Simulation summary

Crystal	Space group	System	observed	Functional	Remark	Result
Sr₂SiAl₇	P4̄m2	-	-	SevenNet-0 (machine-learned potential)	-	cell volume per atom 22.0 Å³ per atom
Ni₃CoNb₂Si₄	C222	-	-	SevenNet-0 (machine-learned potential)	-	largest normal-mode wavenumber at the simulation cell's Brillouin-zone center 523.0 1/cm; ΔH_mix relative to NbNi₂Si₂ (I4/mmm) and NbCo₂Si₂ (I4/mmm) 5.987 meV per atom
Sc₃As₂Se	Immm	-	-	MACE-MPA-0 (machine-learned potential)	-	incompressibility 78 GPa
PtSn₂Se₆	P3̄1m	biaxial ε_∥ = +1.5%, (0001) plane	-	r²SCAN+rVV10	-	frequency of the lowest Γ-point optical mode (negative values denote imaginary frequencies) 57.04 1/cm
SnCd₂SiP₄	I4̄	biaxial ε_∥ = +2.4%, (110) plane	-	DFT (PBEsol)	doubtful	orientationally averaged electronic relative permittivity ε_r,∞ 12.35; static refractive index n(0) averaged over directions 3.514
Cd₄PdSr	P6̄m2	-	-	r2SCAN meta-GGA	-	D(E) averaged from about 0.2 eV below to about 0.2 eV above E_F 0.497 states/eV per atom; ħω_p (directional average) 5.929 eV; ab-plane unscreened plasma frequency 5.337 eV; ħω_p,c 6.962 eV; direction-averaged resistivity scaling figure of merit (ρ_0λ) 12.36 10⁻¹⁶ Ω m²; in-plane ρ_0 × λ (⊥ c) 14.56 10⁻¹⁶ Ω m²
PtRhMo₂	Pmmm	-	-	PET-OMat-S (machine-learned potential)	-	formation energy from the elements -0.25 eV per atom
Ti3CN2	Cm	-	-	r2SCAN meta-GGA	-	density ρ 5.057 g/cm^3; mean nearest-neighbour distance 2.130 angstrom; cell parameter a 7.378 angstrom; unit-cell edge length b 2.940 angstrom; c-axis length 5.770 angstrom; cell angle beta (conventional cell) 105.5 degrees
CdZnPt₈Co₂	I4/mmm	-	-	MACE-MPA-0 (machine-learned potential)	-	frequency of the lowest Γ-point optical mode (negative values denote imaginary frequencies) 54.16 1/cm
In4AlAs4Sb	R3m	-	-	PET-MAD-S 1.6 (machine-learned potential)	without LO-TO splitting	ω_max(Γ) 353 1/cm
SiC (silicon carbide)	I2₁2₁2₁	(001) plane strained biaxially by +1%, remaining dimensions unchanged	-	non-SCC DFTB (tight binding)	-	strain energy 2.712 meV per atom; mean biaxial stress (tension positive) 3.554 GPa
Rb2MgI4	I4/mmm	-	-	TASK	-	conduction-band effective mass 0.68 m₀
L12 MnPt3	Pm-3m	+2% biaxial strain in the (111) plane	unstrained MnPt3 (Pm-3m): ordered moment 3.6 μB (for Mn)	LDA (VWN)	-	D(E) averaged from about 0.2 eV below to about 0.2 eV above E_F 0.883 states/eV per atom; Fermi velocity averaged over the Fermi surface 3.761 10⁵ m/s; degree of spin polarisation around E_F 27.50 %; largest local magnetic moment (spin contribution) 3.743 μB
Cu₂LiSi	Fm3̄m	under 20 GPa pressure	-	PET-OMAD-S (machine-learned potential)	-	incompressibility 198 GPa
HfAuGa	P-6m2	-	-	HSE06 hybrid DFT	doubtful: it relaxed to a cell whose proportions differ from the given one's by over 8%	theoretical band gap E_g 0.00 eV
CaSr₂B₂O₆	C2/m	-	-	r2SCAN meta-GGA	-	density ρ 4.006 g/cm^3; mean nearest-neighbour distance 1.687 angstrom; cell parameter a 9.280 angstrom; unit-cell edge length b 5.286 angstrom; c-axis length 6.438 angstrom; cell angle beta (conventional cell) 119.1 degrees
GaIn₂P₃	P3m1	-	-	vdW-DF2	-	cell volume per atom 26.5 Å³ per atom
BiMoAs	Cmc2₁	-	-	r2SCAN meta-GGA	-	D(E) averaged from about 0.2 eV below to about 0.2 eV above E_F 0.545 states/eV per atom
SnCdAu₂S₄	I4̄2m	-	-	PET-OMAD-S (machine-learned potential)	-	cell volume per atom 23.6 Å³ per atom
TaRuIrRh	Pmmm	on the lattice of TaRuIrCo	-	DFT (PBEsol)	-	theoretical band gap E_g 0.00 eV
wurtzite-derived Zn₂PN₃	-	biaxial ε_∥ = +1%, (010) plane	-	DFT (PBEsol)	-	strain energy 2.321 meV per atom; mean biaxial stress (tension positive) 3.557 GPa
ScSeH	P6̄m2	-	-	PBE0	-	C33 220.1 GPa; C44 79.42 GPa; Hill-averaged Poisson ratio 0.192; aggregate compressional wave velocity V_P 6.397 km s⁻¹; v_t (polycrystal) 3.950 km s⁻¹; Debye characteristic temperature from elastic data 541.2 K
Cu₂Nb	P6/mmm	under 12 GPa pressure	-	r2SCAN meta-GGA	without LO-TO splitting	ω_max(Γ) 276 1/cm
CuBa₂O₂F	R3̄m	-	-	r2SCAN meta-GGA	without LO-TO splitting	ω_max(Γ) 646 1/cm